Computed values

Q: What does r²SCAN give for sodium hexatitanate (space group C2/m)?
A: The vibrational Helmholtz free energy at 50 K is 68 meV/atom, the vibrational Helmholtz free energy at 100 K is 67 meV/atom, the vibrational Helmholtz free energy at 200 K is 58 meV/atom, the vibrational Helmholtz free energy at 298 K is 42 meV/atom, the vibrational Helmholtz free energy at 600 K is -44 meV/atom and the vibrational Helmholtz free energy at 1000 K is -212 meV/atom.

Q: What does r2SCAN+rVV10 give for rubidium triiodide (space group Pnma)?
A: The vibrational Helmholtz free energy at 50 K is 9 meV/atom, the vibrational Helmholtz free energy at 100 K is -3 meV/atom, the vibrational Helmholtz free energy at 200 K is -44 meV/atom, the vibrational Helmholtz free energy at 298 K is -96 meV/atom, the vibrational Helmholtz free energy at 600 K is -303 meV/atom and the vibrational Helmholtz free energy at 1000 K is -638 meV/atom.

Q: What does r²SCAN give for SrAuF₆ (space group P-1)?
A: The vibrational Helmholtz free energy at 50 K is 47 meV/atom, the vibrational Helmholtz free energy at 100 K is 43 meV/atom, the vibrational Helmholtz free energy at 200 K is 28 meV/atom, the vibrational Helmholtz free energy at 298 K is 4 meV/atom, the vibrational Helmholtz free energy at 600 K is -110 meV/atom and the vibrational Helmholtz free energy at 1000 K is -319 meV/atom.

Q: What does r²SCAN give for orthorhombic dicalcium stannide?
A: The vibrational Helmholtz free energy at 50 K is 23 meV/atom, the vibrational Helmholtz free energy at 100 K is 18 meV/atom, the vibrational Helmholtz free energy at 200 K is -7 meV/atom, the vibrational Helmholtz free energy at 298 K is -42 meV/atom, the vibrational Helmholtz free energy at 600 K is -196 meV/atom and the vibrational Helmholtz free energy at 1000 K is -459 meV/atom.

Task: estimate the r²SCAN result for Ca3Y2Si3O12 (space group Ia-3d).
Answer: vibrational Helmholtz free energy at 50 K 78 meV/atom, vibrational Helmholtz free energy at 100 K 77 meV/atom, vibrational Helmholtz free energy at 200 K 70 meV/atom, vibrational Helmholtz free energy at 298 K 56 meV/atom, vibrational Helmholtz free energy at 600 K -20 meV/atom and vibrational Helmholtz free energy at 1000 K -175 meV/atom

Task: estimate the r²SCAN result for half-Heusler MgAuSn.
Answer: vibrational Helmholtz free energy at 50 K 24 meV/atom, vibrational Helmholtz free energy at 100 K 19 meV/atom, vibrational Helmholtz free energy at 200 K -5 meV/atom, vibrational Helmholtz free energy at 298 K -40 meV/atom, vibrational Helmholtz free energy at 600 K -192 meV/atom and vibrational Helmholtz free energy at 1000 K -454 meV/atom

Q: What does r²SCAN give for Cu6ZrWS8 (space group F-43m)?
A: The vibrational Helmholtz free energy at 50 K is 38 meV/atom, the vibrational Helmholtz free energy at 100 K is 34 meV/atom, the vibrational Helmholtz free energy at 200 K is 16 meV/atom, the vibrational Helmholtz free energy at 298 K is -11 meV/atom, the vibrational Helmholtz free energy at 600 K is -137 meV/atom and the vibrational Helmholtz free energy at 1000 K is -362 meV/atom.

Q: What does r2SCAN+U give for Ti3V2O9 (space group C2/c)?
A: The vibrational Helmholtz free energy at 50 K is 72 meV/atom, the vibrational Helmholtz free energy at 100 K is 71 meV/atom, the vibrational Helmholtz free energy at 200 K is 65 meV/atom, the vibrational Helmholtz free energy at 298 K is 52 meV/atom, the vibrational Helmholtz free energy at 600 K is -22 meV/atom and the vibrational Helmholtz free energy at 1000 K is -175 meV/atom.

Q: What does r²SCAN give for LaCuO₂ (space group P6₃/mmc)?
A: The vibrational Helmholtz free energy at 50 K is 49 meV/atom, the vibrational Helmholtz free energy at 100 K is 46 meV/atom, the vibrational Helmholtz free energy at 200 K is 31 meV/atom, the vibrational Helmholtz free energy at 298 K is 6 meV/atom, the vibrational Helmholtz free energy at 600 K is -107 meV/atom and the vibrational Helmholtz free energy at 1000 K is -315 meV/atom.

Q: What does r²SCAN give for GeSi2S6 (space group C2/c)?
A: The vibrational Helmholtz free energy at 50 K is 51 meV/atom, the vibrational Helmholtz free energy at 100 K is 48 meV/atom, the vibrational Helmholtz free energy at 200 K is 34 meV/atom, the vibrational Helmholtz free energy at 298 K is 12 meV/atom, the vibrational Helmholtz free energy at 600 K is -96 meV/atom and the vibrational Helmholtz free energy at 1000 K is -296 meV/atom.

Task: estimate the r²SCAN result for Mg₂GaO₂(BO₃) (space group Pbam).
Answer: vibrational Helmholtz free energy at 50 K 90 meV/atom, vibrational Helmholtz free energy at 100 K 90 meV/atom, vibrational Helmholtz free energy at 200 K 85 meV/atom, vibrational Helmholtz free energy at 298 K 74 meV/atom, vibrational Helmholtz free energy at 600 K 10 meV/atom and vibrational Helmholtz free energy at 1000 K -127 meV/atom

Task: estimate the r²SCAN result for zirconium germanate (space group I4₁/amd).
Answer: vibrational Helmholtz free energy at 50 K 75 meV/atom, vibrational Helmholtz free energy at 100 K 74 meV/atom, vibrational Helmholtz free energy at 200 K 66 meV/atom, vibrational Helmholtz free energy at 298 K 52 meV/atom, vibrational Helmholtz free energy at 600 K -27 meV/atom and vibrational Helmholtz free energy at 1000 K -185 meV/atom

Task: estimate the r²SCAN result for YPdF₅ (space group P-1).
Answer: vibrational Helmholtz free energy at 50 K 46 meV/atom, vibrational Helmholtz free energy at 100 K 43 meV/atom, vibrational Helmholtz free energy at 200 K 26 meV/atom, vibrational Helmholtz free energy at 298 K 1 meV/atom, vibrational Helmholtz free energy at 600 K -117 meV/atom and vibrational Helmholtz free energy at 1000 K -330 meV/atom

Q: What does r²SCAN give for BaSrF2 (space group R-3m)?
A: The vibrational Helmholtz free energy at 50 K is 27 meV/atom, the vibrational Helmholtz free energy at 100 K is 21 meV/atom, the vibrational Helmholtz free energy at 200 K is -1 meV/atom, the vibrational Helmholtz free energy at 298 K is -35 meV/atom, the vibrational Helmholtz free energy at 600 K is -181 meV/atom and the vibrational Helmholtz free energy at 1000 K is -435 meV/atom.

Task: estimate the r2SCAN+rVV10 result for Ba₄Te₃Se (space group Pmmm).
Answer: vibrational Helmholtz free energy at 50 K 14 meV/atom, vibrational Helmholtz free energy at 100 K 5 meV/atom, vibrational Helmholtz free energy at 200 K -28 meV/atom, vibrational Helmholtz free energy at 298 K -73 meV/atom, vibrational Helmholtz free energy at 600 K -256 meV/atom and vibrational Helmholtz free energy at 1000 K -558 meV/atom

Task: estimate the r²SCAN result for CuAu-ordered copper aluminum disulfide.
Answer: vibrational Helmholtz free energy at 50 K 46 meV/atom, vibrational Helmholtz free energy at 100 K 44 meV/atom, vibrational Helmholtz free energy at 200 K 30 meV/atom, vibrational Helmholtz free energy at 298 K 7 meV/atom, vibrational Helmholtz free energy at 600 K -103 meV/atom and vibrational Helmholtz free energy at 1000 K -308 meV/atom

Task: estimate the r2SCAN+rVV10 result for Zn₂TeSe (space group P3m1).
Answer: vibrational Helmholtz free energy at 50 K 25 meV/atom, vibrational Helmholtz free energy at 100 K 19 meV/atom, vibrational Helmholtz free energy at 200 K -4 meV/atom, vibrational Helmholtz free energy at 298 K -39 meV/atom, vibrational Helmholtz free energy at 600 K -190 meV/atom and vibrational Helmholtz free energy at 1000 K -450 meV/atom

Task: estimate the r2SCAN+U result for Ca₂TaWO₆ (space group R3).
Answer: vibrational Helmholtz free energy at 50 K 61 meV/atom, vibrational Helmholtz free energy at 100 K 59 meV/atom, vibrational Helmholtz free energy at 200 K 48 meV/atom, vibrational Helmholtz free energy at 298 K 30 meV/atom, vibrational Helmholtz free energy at 600 K -64 meV/atom and vibrational Helmholtz free energy at 1000 K -244 meV/atom

Q: What does r²SCAN give for YScSi2O7 (space group C2)?
A: The vibrational Helmholtz free energy at 50 K is 86 meV/atom, the vibrational Helmholtz free energy at 100 K is 85 meV/atom, the vibrational Helmholtz free energy at 200 K is 79 meV/atom, the vibrational Helmholtz free energy at 298 K is 66 meV/atom, the vibrational Helmholtz free energy at 600 K is -5 meV/atom and the vibrational Helmholtz free energy at 1000 K is -153 meV/atom.

Task: estimate the r2SCAN+rVV10 result for BaSrZnS3 (space group Pnma).
Answer: vibrational Helmholtz free energy at 50 K 31 meV/atom, vibrational Helmholtz free energy at 100 K 27 meV/atom, vibrational Helmholtz free energy at 200 K 7 meV/atom, vibrational Helmholtz free energy at 298 K -23 meV/atom, vibrational Helmholtz free energy at 600 K -159 meV/atom and vibrational Helmholtz free energy at 1000 K -398 meV/atom

Task: estimate the r²SCAN result for YRuSi (space group Pnma).
Answer: vibrational Helmholtz free energy at 50 K 36 meV/atom, vibrational Helmholtz free energy at 100 K 33 meV/atom, vibrational Helmholtz free energy at 200 K 18 meV/atom, vibrational Helmholtz free energy at 298 K -9 meV/atom, vibrational Helmholtz free energy at 600 K -131 meV/atom and vibrational Helmholtz free energy at 1000 K -352 meV/atom

Q: What does r²SCAN give for Sr6TaO8 (space group Fm-3m)?
A: The vibrational Helmholtz free energy at 50 K is 45 meV/atom, the vibrational Helmholtz free energy at 100 K is 42 meV/atom, the vibrational Helmholtz free energy at 200 K is 27 meV/atom, the vibrational Helmholtz free energy at 298 K is 4 meV/atom, the vibrational Helmholtz free energy at 600 K is -110 meV/atom and the vibrational Helmholtz free energy at 1000 K is -319 meV/atom.

Q: What does r²SCAN give for NiCu₂Zn (space group P4/mmm)?
A: The vibrational Helmholtz free energy at 50 K is 33 meV/atom, the vibrational Helmholtz free energy at 100 K is 30 meV/atom, the vibrational Helmholtz free energy at 200 K is 14 meV/atom, the vibrational Helmholtz free energy at 298 K is -13 meV/atom, the vibrational Helmholtz free energy at 600 K is -139 meV/atom and the vibrational Helmholtz free energy at 1000 K is -364 meV/atom.

Q: What does r2SCAN+U give for Mg₂MnNb₂O₈ (space group C2/c)?
A: The vibrational Helmholtz free energy at 50 K is 70 meV/atom, the vibrational Helmholtz free energy at 100 K is 69 meV/atom, the vibrational Helmholtz free energy at 200 K is 62 meV/atom, the vibrational Helmholtz free energy at 298 K is 47 meV/atom, the vibrational Helmholtz free energy at 600 K is -33 meV/atom and the vibrational Helmholtz free energy at 1000 K is -194 meV/atom.

Q: What does r2SCAN+rVV10 give for AgZnInSe₃ (space group Cm)?
A: The vibrational Helmholtz free energy at 50 K is 23 meV/atom, the vibrational Helmholtz free energy at 100 K is 16 meV/atom, the vibrational Helmholtz free energy at 200 K is -11 meV/atom, the vibrational Helmholtz free energy at 298 K is -49 meV/atom, the vibrational Helmholtz free energy at 600 K is -209 meV/atom and the vibrational Helmholtz free energy at 1000 K is -482 meV/atom.

Task: estimate the r²SCAN result for In₄GeS₃ (space group I4/mmm).
Answer: vibrational Helmholtz free energy at 50 K 22 meV/atom, vibrational Helmholtz free energy at 100 K 17 meV/atom, vibrational Helmholtz free energy at 200 K -8 meV/atom, vibrational Helmholtz free energy at 298 K -45 meV/atom, vibrational Helmholtz free energy at 600 K -200 meV/atom and vibrational Helmholtz free energy at 1000 K -467 meV/atom

Q: What does r2SCAN+U give for Mg31NiO32 (space group Pm-3m)?
A: The vibrational Helmholtz free energy at 50 K is 74 meV/atom, the vibrational Helmholtz free energy at 100 K is 74 meV/atom, the vibrational Helmholtz free energy at 200 K is 70 meV/atom, the vibrational Helmholtz free energy at 298 K is 59 meV/atom, the vibrational Helmholtz free energy at 600 K is -8 meV/atom and the vibrational Helmholtz free energy at 1000 K is -152 meV/atom.

Q: What does r2SCAN+rVV10 give for potassium tetrabromozincate (space group P2₁)?
A: The vibrational Helmholtz free energy at 50 K is 17 meV/atom, the vibrational Helmholtz free energy at 100 K is 8 meV/atom, the vibrational Helmholtz free energy at 200 K is -23 meV/atom, the vibrational Helmholtz free energy at 298 K is -67 meV/atom, the vibrational Helmholtz free energy at 600 K is -245 meV/atom and the vibrational Helmholtz free energy at 1000 K is -541 meV/atom.

Task: estimate the r2SCAN+rVV10 result for phosphoric acid (space group P2₁/c).
Answer: vibrational Helmholtz free energy at 50 K 172 meV/atom, vibrational Helmholtz free energy at 100 K 170 meV/atom, vibrational Helmholtz free energy at 200 K 164 meV/atom, vibrational Helmholtz free energy at 298 K 153 meV/atom, vibrational Helmholtz free energy at 600 K 96 meV/atom and vibrational Helmholtz free energy at 1000 K -21 meV/atom

Task: estimate the r²SCAN result for NaHSO₄·H₂O (space group Cc).
Answer: vibrational Helmholtz free energy at 50 K 154 meV/atom, vibrational Helmholtz free energy at 100 K 152 meV/atom, vibrational Helmholtz free energy at 200 K 143 meV/atom, vibrational Helmholtz free energy at 298 K 129 meV/atom, vibrational Helmholtz free energy at 600 K 58 meV/atom and vibrational Helmholtz free energy at 1000 K -80 meV/atom

Q: What does r²SCAN give for AgHg₂GaS₄ (space group I-42m)?
A: The vibrational Helmholtz free energy at 50 K is 29 meV/atom, the vibrational Helmholtz free energy at 100 K is 22 meV/atom, the vibrational Helmholtz free energy at 200 K is -4 meV/atom, the vibrational Helmholtz free energy at 298 K is -40 meV/atom, the vibrational Helmholtz free energy at 600 K is -193 meV/atom and the vibrational Helmholtz free energy at 1000 K is -455 meV/atom.

Q: What does r2SCAN+U give for SrV₂O(PO₄)₂ (space group Pnma)?
A: The vibrational Helmholtz free energy at 50 K is 87 meV/atom, the vibrational Helmholtz free energy at 100 K is 85 meV/atom, the vibrational Helmholtz free energy at 200 K is 77 meV/atom, the vibrational Helmholtz free energy at 298 K is 63 meV/atom, the vibrational Helmholtz free energy at 600 K is -14 meV/atom and the vibrational Helmholtz free energy at 1000 K is -167 meV/atom.